DFT results

According to DFT-r2SCAN, a neutral Ga vacancy (site 2 of 2) in AgZn7Ga4 (P-3m1) (48-atom cell) has a DOS within ~0.4 eV of EF of 0.296 states/eV per atom.

At the DFT-HSE06 level, the Cd_Cu defect in PtNiCuAl3 (P3m1) (1 of 6 replaced) shows a DOS within ~0.4 eV of EF of 0.215 states/eV per atom.

At the DFT-HSE06 level, Ba2Zn6In (P-3m1) shows a DOS within ~0.4 eV of EF of 0.443 states/eV per atom.

At the DFT-r2SCAN level, the neutral Au_In defect in Au4Cu3In (C2/m) (cell size N_atoms = 32) (remark: doubtful) shows a DOS within ~0.4 eV of EF of 0.306 states/eV per atom.

According to DFT-r2SCAN, the Hf_Zr defect (6-fold site) in Zr3AlN2 (P6_3/mmc) (1 of 24 replaced) has a DOS within ~0.4 eV of EF of 0.410 states/eV per atom.

At the DFT-PBEsol level, the neutral Vac_Ti defect (site 2 of 2) in Ta5Ti3C8 (C222) (cell size N_atoms = 32) shows a DOS within ~0.4 eV of EF of 0.259 states/eV per atom.

At the DFT (LDA) level, the Cl_F defect in a sheet of TiF (1 of 18 replaced) shows a DOS within ~0.4 eV of EF of 0.373 states/eV per atom.

According to DFT-r2SCAN, the Ta_Nb defect (site 2 of 2) in a sheet of Nb2Mo3Se10 (1 of 4 replaced) has a DOS within ~0.4 eV of EF of 0.318 states/eV per atom.

At the DFT-PBEsol level, Ga substituting for In (next to 2 In, 6 La and 4 Rh) in La2Rh2In3 (C2/m) (16.7% Ga) shows a DOS within ~0.4 eV of EF of 0.639 states/eV per atom.

At the DFT-r2SCAN level, Ag3Pd3Cd2 (Fmmm) shows a DOS within ~0.4 eV of EF of 0.241 states/eV per atom.

At the r²SCAN+SOC level, SrCu3 (C2/m) shows a DOS within ~0.4 eV of EF of 0.430 states/eV per atom.

According to DFT-r2SCAN, Ca3Ir4Ge4 (I-43m) has a DOS within ~0.4 eV of EF of 0.404 states/eV per atom.

At the HSE06+D3(BJ) level, the Sc_Zr defect in ZrPt2Se4Te2 (P3m1) (1 of 4 replaced) shows a DOS within ~0.4 eV of EF of 0.109 states/eV per atom.

At the DFT-PBEsol level, Y6AsSe5 (C2/m) shows a DOS within ~0.4 eV of EF of 0.447 states/eV per atom.

According to HSE12, the Cl_Te defect in ZrTe (P-6m2) (1 of 18 replaced) has a DOS within ~0.4 eV of EF of 0.238 states/eV per atom.

At the EV93 level, the Ta_Zr defect in CaZr2Pd9 (P4/mmm) (1 of 4 replaced) shows a DOS within ~0.4 eV of EF of 0.295 states/eV per atom.